First-principles data

the aqueous reaction of NH$_3$ with Si(NH$_2$)$_2$F–NHSiH$_3$ (a molecular model of silicon nitride) to cleave the Si–N linkage (1 M etchant, 3 more waters treated explicitly, associative channel) was studied in ωB97M-V/SMD//B3LYP-D4 (remark: this method missed its lab check; in ωB97M-V/SMD it lies below a neighboring minimum, so is no barrier from that side), where its ΔG(isolated reactants → H-transfer TS4) at 25 °C equals 66.8 kJ mol⁻¹.

HF$_2$⁻-mediated Si–N bond breaking in the Si(NH$_2$)$_2$F-NHSiH$_3$ cluster model of silicon nitride in water (1 M etchant, 6 more waters treated explicitly, associative channel) was studied in ωB97M-V/C-PCM//B3LYP-D4 (remark: this method missed its lab check), where its Gibbs free energy of the fourth transition state (Si-N bond cleavage) relative to the separated reactants at 25 °C equals 25.2 kJ mol⁻¹ and its ΔG$_{PC}$ relative to isolated reactants (T = 25 °C) equals -53.0 kJ mol⁻¹.

the aqueous cleavage of the Ge-O bond of Ge(OH)F2-OGe(OH)3 (a cluster model of GeO2) by F⁻ (3 further explicit waters, etchant at 1 mol/L, associative path) was studied in ωB97M-V/SMD//B3LYP-D4 (remark: this method missed its lab check), where its Gibbs free energy of the fourth transition state (Ge-O bond cleavage) relative to the separated reactants at 25 °C equals -23.5 kJ mol⁻¹ and its ΔG$_{PC}$ relative to isolated reactants (T = 25 °C) equals -41.1 kJ mol⁻¹.

the acid-hydrolytic rupture of the Si–N linkage of Si(NH$_2$)$_2$F-NHSiH$_3$ (a molecular model of silicon nitride) by H$_3$O⁺ in aqueous media (1 M etchant, 3 more waters treated explicitly, associative channel) was studied in ωB97M-V/C-PCM//B3LYP-D4 (remark: this method missed its lab check), where its Gibbs energy change from the isolated reactants to the fourth transition state (silicon–oxygen bond formation) at 25 °C equals -44.7 kJ mol⁻¹, its Gibbs free energy of the fourth intermediate (adduct) relative to the separated reactants at 25 °C equals -54.6 kJ mol⁻¹, its ΔG‡ of TS5 measured from the separated reactants (3 H transfers, 25 °C) equals -23.8 kJ mol⁻¹, its ΔG(INT5, adduct) at 25 °C relative to separated reactants equals -100.4 kJ mol⁻¹, its free-energy change at 25 °C on going from the separated reactants to the sixth transition state (cleavage of the Si-N bond) equals -74.2 kJ mol⁻¹ and its ΔG$_{PC}$ relative to isolated reactants (T = 25 °C) equals -102.7 kJ mol⁻¹.

Within ωB97M-V/C-PCM//B3LYP-D4, the wet-etch step in which aqueous F⁻ breaks the Si-O bond of SiF$_3$-OGe(OH)$_3$ (cluster model for SiGe oxide) (1 M etchant, 3 more waters treated explicitly, associative channel) (remark: this method missed its lab check) is found to have a Gibbs free energy of the fourth transition state (Si-O bond cleavage) relative to the separated reactants at 25 °C of -22.4 kJ mol⁻¹ and a ΔG$_{PC}$ relative to isolated reactants (T = 25 °C) of -37.2 kJ mol⁻¹.

Within ωB97M-V/C-PCM//B3LYP-D4, the attack by water, facilitated by aqueous H$_2$PO$_4$⁻, that cleaves the Si–N linkage of a Si(NH$_2$)$_3$-NH$_2$ cluster representing silicon nitride (1 M etchant, 3 more waters treated explicitly, associative channel) (remark: this method missed its lab check; in ωB97M-V/SMD it lies below a neighboring minimum, so is no barrier from that side) is found to have a ΔG(isolated reactants → H-transfer TS4) at 25 °C of 18.6 kJ mol⁻¹ and a ΔG‡ of TS5 measured from the separated reactants (2 H transfers, 25 °C) of 14.0 kJ mol⁻¹.

aqueous-phase Si–N bond cleavage by H2O in the silicon nitride model cluster Si(NH$_2$)F$_2$-NHSiH$_3$ (in neat water with 3 additional explicit waters, associative route) was studied in ωB97M-V/C-PCM//B3LYP-D4 (remark: this method missed its lab check), where its Gibbs energy change from the isolated reactants to the fourth transition state (silicon–oxygen bond formation) at 25 °C equals 13.7 kJ mol⁻¹, its Gibbs free energy of the fourth intermediate (adduct) relative to the separated reactants at 25 °C equals 3.6 kJ mol⁻¹, its ΔG‡ of TS5 measured from the separated reactants (2 H transfers, 25 °C) equals 27.4 kJ mol⁻¹, its ΔG(INT5, adduct) at 25 °C relative to separated reactants equals -42.2 kJ mol⁻¹, its free-energy change at 25 °C on going from the separated reactants to the sixth transition state (cleavage of the Si-N bond) equals -21.8 kJ mol⁻¹ and its ΔG$_{PC}$ relative to isolated reactants (T = 25 °C) equals -54.6 kJ mol⁻¹.

Within PBE0-D3(BJ)/SMD//B3LYP-D4, the aqueous cleavage of the Ta-O bond of TaO(OH)2-OTaO(OH)2 (a cluster model of Ta2O5) by HF2⁻ (3 further explicit waters, etchant at 1 mol/L, a path on which the metal first binds the new group) (remark: this method missed its lab check; no saddle was found, so a constrained structure stands in for it; includes the metal's uptake of water; the metal may hold too few waters; forms with a further bridge, which can be much lower, were left out) is found to have a Gibbs free energy of the fourth transition state (Ta-O bond cleavage) relative to the separated reactants at 25 °C of -59.0 kJ mol⁻¹.

the aqueous cleavage of the Si-O bond of SiF3-OSO2OH (a cluster model of SiO2 in sulfuric acid) by water (helped by H3PO4) (1 M etchant, 3 more waters treated explicitly, associative channel) was studied in PBE0-D3(BJ)/SMD//B3LYP-D4 (remark: this method missed its lab check), where its Gibbs free energy of the fourth transition state (Si-O bond cleavage) relative to the separated reactants at 25 °C equals -37.9 kJ mol⁻¹ and its ΔG$_{PC}$ relative to isolated reactants (T = 25 °C) equals -62.1 kJ mol⁻¹.

the aqueous cleavage of the Si-Si bond of Si(OH)3-SiH3 (a cluster model of silicon) by water (helped by ethylenediamine) (3 further explicit waters, etchant at 1 mol/L, associative path) was studied in LC-ωPBE-D3(BJ)/SMD//B3LYP-D4 (remark: this method missed its lab check), where its ΔG(isolated reactants → H-transfer TS4) at 25 °C equals 17.7 kJ mol⁻¹ and its ΔG$_{PC}$ relative to isolated reactants (T = 25 °C) equals -104.1 kJ mol⁻¹.

Within LC-ωPBE-D3(BJ)/SMD//B3LYP-D4, the aqueous cleavage of the Si-O bond of SiF3-OAs(OH)2 (a cluster model of arsenic-doped oxide) by water (helped by H3PO4) (3 further explicit waters, etchant at 1 mol/L, associative path) (remark: this method missed its lab check; in ωB97M-V/SMD it lies below a neighboring minimum, so is no barrier from that side) is found to have a Gibbs free energy of the fourth transition state (Si-O bond cleavage) relative to the separated reactants at 25 °C of 29.1 kJ mol⁻¹.

Within LC-ωPBE-D3(BJ)/SMD//B3LYP-D4, the acid-hydrolytic rupture of the Si–N linkage of Si(NH$_2$)$_2$F-N(SiH$_3$)$_2$ (a molecular model of silicon nitride) by H$_3$O⁺ in aqueous media (1 M etchant, 3 more waters treated explicitly, associative channel) (remark: this method missed its lab check) is found to have a Gibbs energy change from the isolated reactants to the fourth transition state (silicon–oxygen bond formation) at 25 °C of -40.6 kJ mol⁻¹, a Gibbs free energy of the fourth intermediate (adduct) relative to the separated reactants at 25 °C of -59.6 kJ mol⁻¹, a ΔG‡ of TS5 measured from the separated reactants (3 H transfers, 25 °C) of -18.1 kJ mol⁻¹, a ΔG(INT5, adduct) at 25 °C relative to separated reactants of -65.7 kJ mol⁻¹, a free-energy change at 25 °C on going from the separated reactants to the sixth transition state (cleavage of the Si-N bond) of -47.3 kJ mol⁻¹ and a ΔG$_{PC}$ relative to isolated reactants (T = 25 °C) of -92.7 kJ mol⁻¹.

Ge-Si bond oxidation by H$_2$O$_2$ + F⁻ (aqueous, SiGe cluster model GeH$_2$(SiH$_3$)-SiH$_3$) (3 extra explicit H2O, preassociated etchant at 1 mol/L, multistep oxidation) was studied in PBE0-D3(BJ)/SMD//B3LYP-D4 (remark: this method missed its lab check), where its Gibbs energy of the fourth transition state relative to the separated reactants (Ge-O forms, O-O breaks and H transfer, 25 °C) equals 97.5 kJ/mol and its ΔG$_{PC}$ relative to isolated reactants (T = 25 °C) equals -369.4 kJ mol⁻¹.

Within PBE0-D3(BJ)/SMD//B3LYP-D4, the aqueous cleavage of the Si-N bond of Si(NH2)2(OH)-NHSiH3 (a cluster model of silicon nitride) by water (helped by NH4⁺) (1 M etchant, 3 more waters treated explicitly, associative channel) (remark: this method missed its lab check) is found to have a Gibbs free energy of the fourth transition state (Si-N bond cleavage) relative to the separated reactants at 25 °C of 6.2 kJ mol⁻¹ and a ΔG$_{PC}$ relative to isolated reactants (T = 25 °C) of -59.8 kJ mol⁻¹.

Within ωB97M-V/SMD//B3LYP-D4, the H$_2$SO$_4$-aided reaction of SiF$_3$-NHSiH$_3$ (SiN cluster model) with liquid water to break the Si-N bond (associative reaction path, 1 M etchant as a preformed complex, 3 added explicit waters) (remark: this method missed its lab check; in ωB97M-V/SMD it lies below a neighboring minimum, so is no barrier from that side) is found to have a Gibbs free energy of the fourth transition state (2 H transfers) relative to the separated reactants at 25 °C of -15.3 kJ mol⁻¹.

Within r2SCAN-D4/SMD//B3LYP-D4, the aqueous cleavage of the Si-Ge bond of Si(OSiH3)3-GeH3 (a cluster model of SiGe under its native oxide) by F⁻ (3 further explicit waters, etchant at 1 mol/L, associative path) (remark: this method missed its lab check) is found to have a ΔG(isolated reactants → H-transfer TS4) at 25 °C of 21.4 kJ mol⁻¹ and a ΔG$_{PC}$ relative to isolated reactants (T = 25 °C) of -70.7 kJ mol⁻¹.